Computed values

Within RPA+rSE@PBEsol//r2SCAN+rVV10, SiH4/α-quartz SiO2(0001) (9.7 F nm⁻²) (coverage 0.70 per nm², intact) (remark: not checked against measurements) is found to have an adsorption energy (negative if bound) of -0.15 eV.
Within r2SCAN+rVV10, a full inhibitor layer of HCOOH (bound by HCOOH → CHO2* + ½ H2) on bare TiN(100) (1.78 nm² cell, 5.6 molecules per nm²) (remark: its electronic state is in doubt) is found to have a diameter of the widest opening once the most weakly held molecule is removed of 2.9 Å, a fraction of the surface covered by the molecules' van der Waals spheres of 0.81, a diameter of the widest opening of 1.7 Å and a mean height of the molecules' top atoms above the surface of 3.7 Å.
Within HSE06-D3//r2SCAN+rVV10, CF2 on the bare Cu2O(111) surface (coverage 0.81 per nm², intact) (remark: not checked against measurements; at best metastable, as a reacted form is lower in r2SCAN+rVV10) is found to have an adsorption energy (negative if bound) of -1.58 eV.
Within harmonic transition-state theory on rev-vdW-DF2, O3* → O2* + O* on Cu(111) (remark: this method missed its lab check on barriers; it probably has a faster way to split) is found to have a log10 of the forward rate constant in s⁻¹ (200 °C) of 12.7, a log10 of the forward rate constant in s⁻¹ (300 °C) of 12.8, a log10 of the forward rate constant in s⁻¹ (400 °C) of 12.8, a log10 of the backward rate constant in s⁻¹ (300 °C, per site at unit coverages) of -1.1 and a log10 of the reaction probability per collision from the gas (300 °C) of 0.0.